Simulation summary

Sr2Pd3Au [R-3m] was studied in DFT (r2SCAN), where its optical reflectivity R at 450 nm equals 49 %, its optical reflectivity R at 550 nm equals 59 %, its optical reflectivity R at 633 nm equals 58 % and its optical reflectivity R at 650 nm equals 57 %.
monoclinic YAcFe2O6 [Cm] was studied in r2SCAN+U, where its number of 4d electrons per yttrium atom in filled states equals 1.1, its occupied Y 4d band centre relative to the VBM equals -3.01 eV, its number of 3d electrons per iron atom in filled states equals 5.7, its occupied Fe 3d band centre relative to the VBM equals -5.56 eV, its number of 6d electrons per actinium atom in filled states equals 1.1 and its occupied Ac 6d band centre relative to the VBM equals -3.20 eV.
LaMgSn2 [P4/mmm] was studied in DFT (r2SCAN), where its PDOS(EF) of lanthanum 5d orbitals per eV per atom of La equals 0.66, its PDOS(EF) of lanthanum 4f orbitals per eV per atom of La equals 0.17, its PDOS(EF) of tin 5s orbitals per eV per atom of Sn equals 0.065 and its PDOS(EF) of tin 5p orbitals per eV per atom of Sn equals 0.50.
Within r2SCAN+U+rVV10, triclinic C8H18N2O12Se2V2 [P-1] is found to have a number of 2p electrons per carbon atom in filled states of 2.7, an occupied C 2p band centre relative to the VBM of -6.19 eV, a number of 2p electrons per oxygen atom in filled states of 4.7, an occupied O 2p band centre relative to the VBM of -3.95 eV, a number of 4p electrons per selenium atom in filled states of 2.1 and an occupied Se 4p band centre relative to the VBM of -5.95 eV.